Calculated properties

When an O atom (of a hydroxyl; neighbours Zn at 2.03 Å (which has 4 O), Zn at 2.07 Å (4 O), In at 2.33 Å (6 O); H at 0.965 Å; 0.97 Å from the defect) at interstitial H (charge +1; as a hydroxyl; nearest metals Zn at 2.6 Å, Zn at 2.6 Å, Zn at 2.7 Å, In at 2.9 Å and Ga at 3.1 Å) in amorphous InGaZnO4 (cooled at 270 K/ps) is calculated with r2SCAN with half a core hole (remark: such values missed their lab check; a learned potential made the glass), the chemical shift of the O K absorption edge onset vs. the same atom with the defect absent is 1.99 eV and the change in oxygen K-edge X-ray absorption centroid energy from that of the same atom without the defect is 1.22 eV. When an O atom (neighbours Ga at 1.90 Å (which has 4 O), Ga at 1.93 Å (4 O), Ga at 1.98 Å (4 O); 3.88 Å from the defect) at an O vacancy (charge +2; the missing O was bonded to 3 Ga; nearest metals Ga at 2.0 Å, Ga at 2.1 Å, Ga at 2.5 Å, In at 3.0 Å and Ga at 3.3 Å) in amorphous In-Ga oxide (In:Ga = 1:5) is calculated with r2SCAN with half a core hole (remark: such values missed their lab check; a learned potential made the glass), the chemical shift of the O K absorption edge onset vs. the same atom with the defect absent is 0.20 eV and the change in oxygen K-edge X-ray absorption centroid energy from that of the same atom without the defect is -0.14 eV. When an O atom (neighbours Ga at 1.90 Å (which has 5 O), In at 2.04 Å (6 O), In at 2.07 Å (5 O); 3.62 Å from the defect) at an O vacancy (charge 0; the missing O was bonded to 1 In and 2 Ga; nearest metals Ga at 1.4 Å, Ga at 2.0 Å, In at 2.1 Å, Ga at 3.4 Å and Ga at 3.4 Å) in amorphous In-Ga oxide (In:Ga = 1:2) is calculated with LAK with a full core hole on r2SCAN geometries (remark: such values missed their lab check; a learned potential made the glass), the chemical shift of the O K absorption edge onset vs. the same atom with the defect absent is -0.26 eV and the change in oxygen K-edge X-ray absorption centroid energy from that of the same atom without the defect is 0.44 eV. We ran r2SCAN with half a core hole on an O atom (neighbours Zn at 2.05 Å (which has 5 O), In at 2.07 Å (5 O), In at 2.20 Å (5 O), In at 2.38 Å (6 O); 3.78 Å from the defect) at an O vacancy (charge 0; the missing O was bonded to 3 In and 1 Zn; nearest metals Zn at 1.8 Å, In at 1.8 Å, In at 2.5 Å, In at 2.7 Å and Zn at 3.8 Å) in amorphous InZnO_x (In/Zn = 2/1) (remark: such values missed their lab check; a learned potential made the glass) and found that its chemical shift of the O K absorption edge onset vs. the same atom with the defect absent is -0.50 eV and its change in oxygen K-edge X-ray absorption centroid energy from that of the same atom without the defect is -0.24 eV. When an O atom (of a hydroxyl; neighbours Zn at 2.00 Å (which has 5 O), Zn at 2.00 Å (4 O), Zn at 2.02 Å (4 O); H at 1.022 Å; 1.02 Å from the defect) at interstitial H (charge +1; as a hydroxyl; nearest metals Zn at 2.4 Å, Zn at 2.4 Å, Zn at 2.4 Å, Zn at 2.5 Å and Zn at 2.5 Å) in amorphous InZnO_x (In/Zn = 1/5) is calculated with LAK with a full core hole on r2SCAN geometries (remark: such values missed their lab check; a learned potential made the glass), the chemical shift of the O K absorption edge onset vs. the same atom with the defect absent is 2.07 eV and the change in oxygen K-edge X-ray absorption centroid energy from that of the same atom without the defect is 1.43 eV. When an O atom (neighbours Ga at 1.87 Å (which has 4 O), Ga at 1.92 Å (5 O), In at 2.10 Å (6 O); 2.48 Å from the defect) at an O vacancy (charge +2; the missing O was bonded to 1 In and 2 Ga; nearest metals Ga at 2.1 Å, In at 2.2 Å, Ga at 2.6 Å, Ga at 2.8 Å and In at 3.6 Å) in amorphous InGaO_x (In/Ga = 2/1) is calculated with r2SCAN with a full core hole (remark: such values missed their lab check; a learned potential made the glass; includes a lasting rearrangement of the glass), the chemical shift of the O K absorption edge onset vs. the same atom with the defect absent is 0.10 eV and the change in oxygen K-edge X-ray absorption centroid energy from that of the same atom without the defect is 0.16 eV. We ran r2SCAN with half a core hole on an O atom (neighbours Ga at 1.93 Å (which has 4 O), Zn at 1.97 Å (4 O), In at 2.24 Å (5 O), In at 2.25 Å (4 O); 2.79 Å from the defect) at an O vacancy (charge 0; the missing O was bonded to 1 In and 2 Ga; nearest metals In at 1.1 Å, Ga at 1.5 Å, Ga at 3.2 Å, Ga at 3.3 Å and Ga at 3.4 Å) in amorphous multicomponent oxide with In, Ga and Zn cations in a mole ratio of 1:4:1 (remark: such values missed their lab check; a learned potential made the glass; includes a lasting rearrangement of the glass) and found that its chemical shift of the O K absorption edge onset vs. the same atom with the defect absent is -0.29 eV and its change in oxygen K-edge X-ray absorption centroid energy from that of the same atom without the defect is -0.28 eV. We ran r2SCAN with half a core hole on an O atom (neighbours Ga at 1.93 Å (which has 4 O), Ga at 1.97 Å (4 O), Zn at 2.05 Å (4 O), Ga at 2.08 Å (4 O); 2.69 Å from the defect) at an O vacancy (charge +2; the missing O was bonded to 2 Ga and 2 Zn; nearest metals Ga at 2.1 Å, Zn at 2.4 Å, Zn at 2.8 Å, Ga at 3.0 Å and Zn at 3.4 Å) in amorphous GaZnO_x (Ga/Zn = 1/2) (remark: such values missed their lab check; a learned potential made the glass; includes a lasting rearrangement of the glass) and found that its chemical shift of the O K absorption edge onset vs. the same atom with the defect absent is -0.46 eV and its change in oxygen K-edge X-ray absorption centroid energy from that of the same atom without the defect is -0.39 eV. We ran r2SCAN with half a core hole on an O atom (of a hydroxyl; neighbours Zn at 2.06 Å (which has 4 O), In at 2.16 Å (5 O), In at 2.30 Å (6 O); H at 1.019 Å; 1.02 Å from the defect) at interstitial H (charge +1; as a hydroxyl; nearest metals Zn at 2.3 Å, Zn at 2.4 Å, In at 2.6 Å, In at 2.8 Å and In at 2.9 Å) in amorphous In-Zn oxide (In:Zn = 1:3) (remark: such values missed their lab check; a learned potential made the glass) and found that its chemical shift of the O K absorption edge onset vs. the same atom with the defect absent is 1.79 eV and its change in oxygen K-edge X-ray absorption centroid energy from that of the same atom without the defect is 1.66 eV. When an O atom (neighbours Ga at 1.91 Å (which has 4 O), Ga at 2.06 Å (5 O), In at 2.24 Å (6 O), In at 2.30 Å (5 O); 2.44 Å from the defect) at an O vacancy (charge 0; the missing O was bonded to 2 In and 1 Ga; nearest metals In at 1.9 Å, In at 2.1 Å, Ga at 2.1 Å, In at 3.4 Å and In at 3.5 Å) in amorphous In-Ga oxide (In:Ga = 3:1) is calculated with r2SCAN with half a core hole (remark: such values missed their lab check; a learned potential made the glass; it may ionize in a larger cell), the chemical shift of the O K absorption edge onset vs. the same atom with the defect absent is -0.64 eV and the change in oxygen K-edge X-ray absorption centroid energy from that of the same atom without the defect is -0.32 eV. We ran r2SCAN with a full core hole on an O atom (of a hydroxyl; neighbours Ga at 2.05 Å (which has 6 O), In at 2.26 Å (5 O), In at 2.34 Å (6 O); H at 0.991 Å; 0.99 Å from the defect) at interstitial H (charge +1; as a hydroxyl; nearest metals Ga at 2.7 Å, In at 2.7 Å, In at 2.8 Å, In at 2.9 Å and In at 3.0 Å) in amorphous In-Ga-Zn oxide (In:Ga:Zn = 4:1:1) (remark: such values missed their lab check; a learned potential made the glass; includes a lasting rearrangement of the glass) and found that its chemical shift of the O K absorption edge onset vs. the same atom with the defect absent is 1.89 eV and its change in oxygen K-edge X-ray absorption centroid energy from that of the same atom without the defect is 0.98 eV. We ran r2SCAN with a full core hole on an O atom (neighbours Ga at 1.85 Å (which has 3 O), Zn at 1.93 Å (5 O), In at 2.07 Å (5 O); 2.33 Å from the defect) at an O vacancy (charge 0; the missing O was bonded to 1 In and 2 Ga; nearest metals Ga at 1.1 Å, Ga at 1.7 Å, In at 2.6 Å, In at 3.0 Å and Zn at 3.3 Å) in amorphous multicomponent oxide with In, Ga and Zn cations in a mole ratio of 2:1:1 (remark: such values missed their lab check; a learned potential made the glass) and found that its chemical shift of the O K absorption edge onset vs. the same atom with the defect absent is -1.05 eV and its change in oxygen K-edge X-ray absorption centroid energy from that of the same atom without the defect is 0.53 eV.